Computed values

r²SCAN run on Sc2O2Se in P63/mmc finished: highest infrared-active longitudinal optical mode frequency = 626 cm-1
HSE06 with spin–orbit coupling run on Ba6Te5Se in C2/m, electron carriers finished: maximum PF/τ at 300 K = 10 ×10¹⁰ W/(m K² s), maximum PF/τ at 600 K = 27 ×10¹⁰ W/(m K² s), maximum PF/τ at 900 K = 44 ×10¹⁰ W/(m K² s)
r²SCAN+rVV10 run on SiSe2 in I-42d, at 600 K finished: lattice contribution to the thermal conductivity = 3.2 W/m-K, isotopically pure lattice thermal conductivity = 3.3 W/m-K, κ_lat (grain size 100 nm) = 2.5 W/m-K, lattice contribution to the thermal diffusivity = 2.1 mm²/s, heat capacity at constant volume (C_v) = 1.57 MJ/(m³ K), heat-capacity-weighted phonon–phonon linewidth in per cent of frequency = 1.6
r²SCAN run on ErBO3 in C2/c, at 300 K finished: wavenumber below which vibrational modes carry 50% of the heat current = 54 cm-1, wavenumber below which vibrational modes carry 90% of the heat current = 133 cm-1
r²SCAN+U run on BaCaFeF7 in P2/c finished: mean force-constant self-term for Ba = 87 N/m, mean force-constant self-term for Ca = 140 N/m, mean force-constant self-term for Fe = 362 N/m, mean force-constant self-term for F = 103 N/m
r²SCAN+rVV10 and r²SCAN run on BeCN2 in Cm (remark: signs depend on the cell's orientation) finished: piezoelectric stress coefficient e31 = -0.04 C m⁻², piezoelectric stress coefficient e32 = -0.44 C m⁻², piezoelectric stress coefficient e33 = 0.07 C m⁻², piezoelectric stress coefficient e35 = -0.02 C m⁻²
r²SCAN run on Ta3CoAl2C in Fd-3m finished: Eliashberg coupling constant λ = 0.27, proportion of the total e-ph coupling strength λ carried by the three lowest-lying branches = 5 %, superconducting transition temperature = 0.00 K, superconducting critical temperature T_c (anisotropic calculation) = 0.00 K, phonon-enhanced Sommerfeld coefficient = 7.1 mJ/(K² mol of formula units), N_↑(E_F) + N_↓(E_F) = 0.34 per eV per atom
HSE run on alpha-Cu2P2O7 in C2/c finished: high-frequency dielectric constant = 3.06, n = 1.75, Δn = 0.157, normal-incidence reflectance below the band gap = 0.074, high-frequency polarizability α_∞ = 12.0 Å³ per formula unit
HSE run on CaCu2S2 in P-3m1 finished: high-frequency dielectric constant = 6.42, n = 2.53, Δn = 0.043, normal-incidence reflectance below the band gap = 0.188, high-frequency polarizability α_∞ = 13.1 Å³ per formula unit
r²SCAN run on ScInO3 in R-3, at 600 K finished: κ_L along a in a single 100 nm grain = 3.8 W/m-K, κ_L along b in a single 100 nm grain = 3.8 W/m-K, lattice contribution to the thermal conductivity along c within one grain of size 100 nm = 3.4 W/m-K
r²SCAN+U run on Ti4V2O9 in Cc finished: hull distance = 9 meV/atom, mass density = 4.58 g/cm3
HSE06 with spin–orbit coupling run on C2H3CuN4S in P21/c, holes (remark: The holes are so heavy that they may hop rather than move in bands, which the calculation assumes) finished: Seebeck coefficient at 300 K and a carrier concentration of 1e+18 cm⁻³ = 752 uV/K, Seebeck coefficient at 300 K and a carrier concentration of 1e+19 cm⁻³ = 554 uV/K, Seebeck coefficient at 300 K and a carrier concentration of 1e+20 cm⁻³ = 355 uV/K, Seebeck coefficient at 300 K and a carrier concentration of 1e+21 cm⁻³ = 157 uV/K